{"formula": "Rb2AgBiBr6", "sg": "Fm-3m", "xc": "DFT-HSE06", "theoretical band gap [eV]": 2.05}
{"formula": "trigonal Tb8MgO8Cl10", "sg": "P-3m1, No. 164", "xc": "DFT-r2SCAN", "density [g/cm3]": 5.30, "E_hull (compound itself excluded from the hull) [meV per atom]": 3}
{"formula": "InTiTaO6", "sg": "P21/c", "xc": "r2SCAN's bands fitted to HSE06's (with spin-orbit coupling)", "SOC-included HSE06 gap of the input bands [eV]": 5.03}
{"formula": "orthorhombic Tc2O7", "sg": "Pbca, No. 61", "xc": "DFT-HSE06", "theoretical band gap [eV]": 3.99}
{"formula": "triclinic H20Si17O7F14", "sg": "P1, No. 1", "xc": "r2SCAN+rVV10", "volume per atom [Å3/atom]": 14.7}
{"formula": "monoclinic CsPSe2", "sg": "C2/m, No. 12", "xc": "DFT-HSE06", "volume per atom [Å3/atom]": 42.0}
{"formula": "vacancy-ordered double perovskite Rb2SnBr6", "xc": "DFT-r2SCAN", "theoretical EP at the smallest direct gap [eV]": 0.00}
{"formula": "Tl2GeF6", "sg": "R3", "xc": "DFT-r2SCAN", "static dielectric constant ε0": 10.8}